DFT results

When adsorbed Al(CH3)2Cl on Mo(111) is calculated with detailed balance with unit sticking on rev-vdW-DF2 (remark: this method missed its lab check on binding energies), the common logarithm of the desorption rate coefficient k_des in s⁻¹ at 200 °C is -15.9, the common logarithm of the desorption rate coefficient k_des in s⁻¹ at 300 °C is -9.9 and the common logarithm of the desorption rate coefficient k_des in s⁻¹ at 400 °C is -5.7.
We ran ωB97M-V/SMD//B3LYP-D4 on Si–O bond scission in Si(OH)3-OSiH3, a molecular model of SiO2, via acidic hydrolysis with H3O⁺ in water (1 further explicit water, etchant at 1 mol/L, associative path) (remark: this method missed its lab check; the change with temperature is unreliable; with so few waters the separated reactants lie too high, so the etchant seems too reactive) and found that its maximum Gibbs energy rise from the reactants or any minimum to a later transition state at 80 °C is 84.1 kJ/mol, its log10(k_Eyring/s⁻¹) per bond at 80 °C with 1 mol/L etchant is 0.4, its maximum Gibbs energy rise from the reactants or any minimum to a later transition state at 160 °C is 96.6 kJ/mol and its log10(k_Eyring/s⁻¹) per bond at 160 °C with 1 mol/L etchant is 1.3.
We ran scalar-relativistic r²SCAN on an isolated pair of neutral Rb and Ba atoms (lowest electronic state found, relative to the separate atoms) (remark: not checked against measurements) and found that its E_int at R = 3.75 Å is -0.024 eV and its E_int at R = 4 Å is -0.122 eV.
We ran PBEsol on HSE06 geometries on the As_Ga defect in zinc-blende GaAs (charge +1, spin 1/2, about Td symmetry, nucleus: As with 4 As at 2.53 to 2.54 Å, part of the defect, 2.53 Å from the atom with the most spin) and found that its C_Q(⁷⁵As) is 0.00 MHz and its net unpaired spin inside the atomic Voronoi polyhedron is 0.081 electrons.
We ran DFT-r2SCAN on the 11 O atoms (those within 4 Å of the defect) at an O vacancy (charge +2; the missing O was bonded to 1 In and 3 Ga; nearest metals Ga at 2.2 Å, In at 2.3 Å, Ga at 2.5 Å, Ga at 2.6 Å and Ga at 3.0 Å) in In-Ga-Zn oxide (amorphous, 1:3:2 metal atomic ratio) (remark: not checked against measurements; a learned potential made the glass; without the cell's charged background, about 0.2 eV higher per unit of positive charge) and found that its mean initial-state O 1s core-level shift (CLS) in binding energy vs. the same atoms without the defect is 0.08 eV.
We ran ωB97M-V//r²SCAN+rVV10 on the reaction O-H* + Hf(MeCp)2Me(OMe) → O-Hf(MeCp)2Me* + MeOH (Hf(MeCp)2Me(OMe) = methoxo(methyl)bis(methylcyclopentadienyl)hafnium) at a full inhibitor layer of butylphosphonic acid (bound by BuPO3H2 + OH* → PC4H10O3* + H2O; 3.4 per nm²) on a-SiO2 with a surface OH coverage of 4.1 per nm² (1.45 nm² periodic slab model) (remark: not checked against measurements; a spectator ligand has slipped on or left its metal; one patch of a glass that a learned potential made; the slab has a lower form) and found that its E(adsorbed products) − E(separated reactants) is 1.95 eV.
We ran r²SCAN+rVV10 on tetragonal (P42/nmc) HfO2 with Sc on 6.25% of the cation sites and Nb on 6.25% of the cation sites (stress-free, one quasi-random Hf28Sc2Nb2O64 cell) (remark: this method missed its lab check) and found that its relative energy with respect to the ferroelectric Pca2_1 phase is 69.5 meV per formula unit.
We ran ωB97M-V//ωB97X-D3(BJ) on the gas-phase dissociative ionization e⁻ + Al(NH2)3 → Al(NH2)2⁺ + NH2 + 2 e⁻ (remark: not checked against measurements) and found that its E_th (thermochemical, 0 K) is 11.17 eV.
We ran HISS on a vacant O site near the boundary between a nitrided SiO2 film and the polar faces of the 4H polytype of SiC (5.5 Å inside amorphous SiO2 from interface 1 between nitrided SiO2 and the (0001) Si face of 4H-SiC, 2-fold Si-coordinated site) (remark: one site in one model; a metastable level in HSE06; not converged with the cell's size; the same calculation in HSE06 missed its lab check) and found that its trap energy E_T − E_V for the +2/+1 transition, with E_V of 4H-SiC is 1.33 eV.
When C migration by the interstitial mechanism in V [Im-3m] (at the highest saddle for diffusion in three dimensions, C next to 8 V) is calculated with DFT-r2SCAN (remark: run without spin, though r2SCAN would give the crystal moments), the minimum C-V distance is 1.97 Å, the distance from C to the nearest ideal V lattice site is 1.67 Å and the jump length of C is 1.49 Å.
When a H_i-Y_Al pair in corundum (Al2O3) (charge +1, C1 symmetry, atom: the defect's H, with 1 O as neighbours) is calculated with DFT-r2SCAN, the highest local vibrational mode (LVM) frequency with only this atom allowed to move is 3163 cm⁻¹, the second-highest vibrational wavenumber from the single-atom partial Hessian (all other atoms frozen) is 1214 cm⁻¹ and the lowest principal Einstein frequency of the atom with the rest of the lattice held fixed is 779 cm⁻¹.
We ran DFT-r2SCAN on SrTiO3 [Pm-3m] (cubic perovskite structure, in shear on (001) along [100], other stresses relaxed) (remark: in r2SCAN the structure is unstable, or nearly so, even before it's strained) and found that its strain along the plane normal under 1.4% shear is 0.0 %, its strain along the plane normal under 3.5% shear is 0.0 %, its strain along the plane normal under 7% shear is 0.2 %, its strain along the plane normal under 10.5% shear is 0.4 %, its strain along the plane normal under 14% shear is 0.9 % and its strain along the plane normal under 17.5% shear is 1.6 %.
We ran DFT-PBEsol on wurtzite GaN co-doped with Sr (4.17% of cation sites) and Ti (4.17% of cation sites) (fully relaxed, single Ga44Sr2Ti2N48 SQS, single domain) (remark: not checked against measurements) and found that its piezoelectric tensor component e33 is 0.81 C m⁻², its piezoelectric tensor component e31 is -0.39 C m⁻², its piezoelectric tensor component e15 is -0.29 C m⁻² and its effective e31 of a clamped film is -0.63 C m⁻².
When interstitial O in a non-crystalline In-Ga-Zn mixed oxide (In:Ga:Zn = 3:2:1 by moles of metal) (site that forms a peroxide in charge state 0, with O–In bond lengths of 2.13 and 2.27 Å for one O and 2.23, 2.25 and 2.34 Å for the other) is calculated with DFT-r2SCAN (remark: a learned potential made the glass; not checked against measurements, and a related check on crystals missed; a single hole may be bound too weakly; one site in one model), the effective U parameter (correlation energy) is -0.20 eV.
When monoclinic (P21/c) Hf0.5Zr0.5O2 with La on 6.25% of the cation sites, Y on 6.25% of the cation sites and compensating vacancies on 3.12% of the O sites (stress-free, one quasi-random Hf14Zr14La2Y2O62 cell) is calculated with DFT-PBEsol (remark: not checked against measurements), the relative energy with respect to the ferroelectric Pca2_1 phase is -18.8 meV per formula unit.
We ran r²SCAN + Boltzmann transport with a constant relaxation time on In1 Mg1 Y1 [P-62m] (r2SCAN-relaxed structure) (remark: this method missed its lab check on Hall coefficients for a constant mean free path; the mean Hall coefficient's sign depends on the scattering that is assumed; so anisotropic that a polycrystal's value can lie far from the mean) and found that its normal Hall coefficient at 295 K (low field along a, negative for n-type conduction) is -10.5 ×10⁻¹⁰ m³/C, its normal Hall coefficient at 295 K in a weak magnetic field parallel to c (negative for n-type conduction) is 120 ×10⁻¹⁰ m³/C and its 295 K ordinary Hall coeff. (low field, avg. over directions, − for electrons, + for holes) is 32.9 ×10⁻¹⁰ m³/C.
We ran DD-PBE0 on HSE06 geometries on the Ge_i defect in alpha-Ge (at the measured lattice, charge +1, spin 1/2, about Cs symmetry, nucleus: Ge with 4 Ge at 2.44 to 2.45 Å, 5.68 Å from the atom with the most spin, mean of 2 alike) (remark: this charge is never the stable one; the isotropic part lacks core polarization) and found that its isotropic ⁷³Ge hyperfine constant is -11.4 MHz and its ⁷³Ge dipolar hyperfine constant T (A∥ = a_iso + 2T) is -1.23 MHz.
We ran DFT-r2SCAN on an In atom (with a share of the trapped electrons; neighbours O at 2.16, 2.35, 2.35 and 2.64 Å; nearest metal Ga at 3.28 Å; 3.98 Å from the defect) at interstitial H (charge -1; as a hydroxyl; nearest metals In at 2.4 Å, Zn at 2.5 Å, Ga at 2.6 Å, Zn at 2.9 Å and In at 3.0 Å) in InGaZnO4 in the amorphous phase (remark: not checked against measurements; a learned potential made the glass; the structure isn't a minimum in HSE06; it may ionize in a larger cell; metals trap two of the electrons, and in HSE06 such forms are almost never as stable as charge +1; without the cell's charged background, about 0.2 eV higher per unit of positive charge; with the core hole its sign may differ) and found that its initial-state indium 1s core-electron binding energy minus its mean value in the film without defects is 0.11 eV and its initial-state ΔBE(In 1s) vs. the same atom without the defect is 0.10 eV.
We ran scalar-relativistic r²SCAN on an isolated neutral K–Ni atom pair (minimum-energy electronic state among those found) and found that its highest occupied molecular orbital (HOMO) energy at r = 1.1 Å is -3.40 eV, its highest occupied molecular orbital (HOMO) energy at r = 1.2 Å is -3.30 eV, its highest occupied molecular orbital (HOMO) energy at r = 1.3 Å is -3.21 eV, its highest occupied molecular orbital (HOMO) energy at r = 1.4 Å is -3.16 eV, its highest occupied molecular orbital (HOMO) energy at r = 1.5 Å is -3.14 eV and its highest occupied molecular orbital (HOMO) energy at r = 1.6 Å is -3.17 eV.
We ran LC-ωPBE-D3(BJ)/SMD//B3LYP-D4 with no outer waters and a literature proton hydration energy on the aqueous half-reaction [CuI(H2O)4]⁺ + e⁻ ⇌ [CuI(H2O)3] + H2O (remark: the same calculation in ωB97M-V/SMD missed its lab check; the method's mean absolute error on like measurements is 0.44 V) and found that its standard reduction potential vs. SHE is 0.88 V.
When As1 Cd1 Pt5 [P4/mmm] (r2SCAN-relaxed structure) is calculated with PBEsol + Boltzmann transport with a constant mean free path (remark: the same calculation in r2SCAN missed its lab check), the 1/(e·abs(mean R_H)) at 295 K is 1.15 ×10²² cm⁻³ and the ratio of Hall mobility to mean free path (in nm) at 295 K is 3.63 cm²/(V s).
When gaseous PbOCl2 (name: dichlorooxolead) is calculated with binary-encounter-Bethe (BEB) theory on Hartree-Fock orbitals with an ωB97M-V threshold (remark: not checked against measurements; too low, as an outer core shell is left out), the k_ion (Maxwellian electrons, k_BT = 2 eV) is 1.8e-16 m³/s, the k_ion (Maxwellian electrons, k_BT = 3 eV) is 1.7e-15 m³/s, the k_ion (Maxwellian electrons, k_BT = 5 eV) is 1.3e-14 m³/s and the k_ion (Maxwellian electrons, k_BT = 10 eV) is 7.2e-14 m³/s.
When the Pb_Ga defect in wurtzite GaN (charge state +1, free-carrier scattering neglected, defect concentration 1 × 10²⁰ cm⁻³) is calculated with r²SCAN + T-matrix and Boltzmann transport (remark: this method missed its lab check on dopants that give free carriers; the defect's scattering is probably a little low), the 300 K lattice thermal conductivity k_⊥c is 98.1 W/(m·K) and the κ_ph(300 K) along c is 97.7 W/(m·K).
We ran harmonic transition-state theory on optB88-vdW//rev-vdW-DF2 on cyclo[C(CH(CH3)2)CH2CH2CH(CH3)CHCH]* → cyclo[C(CH(CH3)2)CH2CH2C(CH3)CHCH]* + H* on Ru(0001) (remark: the same calculation in rev-vdW-DF2 missed its lab check on barriers) and found that its log₁₀ of the forward rate constant k_f (s⁻¹) at 200 °C is 7.2, its log₁₀ of the forward rate constant k_f (s⁻¹) at 300 °C is 8.4, its log₁₀ of the forward rate constant k_f (s⁻¹) at 400 °C is 9.2 and its log10 of the reverse reaction rate per site in s⁻¹ at unit coverages and 300 °C is 6.7.